Within PBEsol, AsGa3O14Si2Sr3 [P321] is found to have a largest longitudinal piezoelectric stress coefficient of 0.46 C/m², a largest longitudinal piezoelectric strain coefficient of 5.7 pC/N, a largest longitudinal piezoelectric voltage coefficient of 54.0 mV m/N, a largest piezoelectric shear coefficient of 11.6 pC/N, a hydrostatic piezoelectric coefficient of 0.0 pC/N and a largest coupling of a longitudinal thickness vibration of 1.3 %.
Within r2SCAN, ZrNb [P4/nmm] is found to have a volume of 20.6 Å³ per atom.